Ca2Co2Ge2C [C2/m] was studied in r2SCAN (remark: without LO-TO splitting), where its top optical phonon equals 901 cm-1.
Within MACE-MPA-0 (machine-learned potential), Pb4CGe3 [P-4m2] (-1.5% biaxial strain in the (001) plane) (remark: without LO-TO splitting) is found to have a top optical phonon of 345 cm-1.
Within r2SCAN, Mg6Ga2N [Fm-3m] (remark: without LO-TO splitting) is found to have a top optical phonon of 505 cm-1.
Within PET-MAD-S 1.6 (machine-learned potential), Zr2Ir [I4/mmm] (remark: without LO-TO splitting) is found to have a top optical phonon of 239 cm-1.
Within HSE06, ilmenite-type CaSnO3 (-1% uniaxial strain along [11-20]) (remark: without LO-TO splitting) is found to have a top optical phonon of 636 cm-1.
Within PBEsol, Al2GaAs3 [R3] (remark: without LO-TO splitting) is found to have a top optical phonon of 354 cm-1.
PtAuAg2 [R3m] was studied in r2SCAN (remark: without LO-TO splitting), where its top optical phonon equals 170 cm-1.
Pt2Co5NiGe4 [Fmm2] was studied in SevenNet-0 (machine-learned potential) (remark: without LO-TO splitting), where its top optical phonon equals 328 cm-1.
In2Ga2BN5 [I-4m2] was studied in PBEsol (remark: without LO-TO splitting), where its top optical phonon equals 851 cm-1.
Within MACE-MPA-0 (machine-learned potential), Hg4SSe3 [R3m] (remark: without LO-TO splitting) is found to have a top optical phonon of 225 cm-1.
ZrHfNbN3 [P3m1] (-0.75% biaxial strain in the (0001) plane) was studied in HSE06 (remark: without LO-TO splitting), where its top optical phonon equals 561 cm-1.
MgCdPbZnSe4 [I-4] (+1% uniaxial strain along [110]) was studied in r2SCAN (remark: without LO-TO splitting), where its top optical phonon equals 268 cm-1.